{"compound": "Hf7Pd35Te12", "space_group": "C2/m", "system": "(010) surface", "method": "RPBE", "E_ads(H) from RPBE [eV]": -0.16}